First-principles data

Formula, Space group, System, Theory, Remark, Highest zone-center phonon [cm-1], expt.
Co2AlSi2, P-3m1, -, PBEsol, without LO-TO splitting, 438, -
MnVF6, R-3, -, r2SCAN, "doubtful: the run may have ended in a false, metastable or unconverged electronic or spin state; without LO-TO splitting", 548, -
ScHgGaAl, "Pmmm, no. 47", -, PBEsol, without LO-TO splitting, 283, -
Mg2HgGe, "Fm-3m, no. 225", -, PBEsol, without LO-TO splitting, 200, -
Sn2OFBr, Cmme, +5.4% shear strain between [010] and [001], r2SCAN, without LO-TO splitting, 427, -
Hf2Zr2Al3, "P6/mmm, no. 191", -, HSE06, without LO-TO splitting, 406, -
LuTaO4, "Cmc2_1, no. 36", -, SevenNet-l3i5 (machine-learned potential), without LO-TO splitting, 921, -
rutile SnO2, P42/mnm, +1% biaxial strain in the (100) plane, r2SCAN, without LO-TO splitting, 756, "unstrained SnO2 (rutile, P42/mnm): highest zone-centre phonon = 776 cm⁻¹ (B2g Raman)"
Zr2PdAuCu2In2, P-4m2, -, PBEsol, without LO-TO splitting, 203, -
Ag7Sn, "Fm-3m, no. 225", +0.5% (111) biaxial strain, GFN1-xTB (tight binding), without LO-TO splitting, 187, -
TeN2, "Fd-3m, no. 227", -, PBEsol, without LO-TO splitting, 1004, -
RbNaTeCl6, "P312, no. 149", uniaxial [1-100] strain of -2.4%, r2SCAN, without LO-TO splitting, 278, -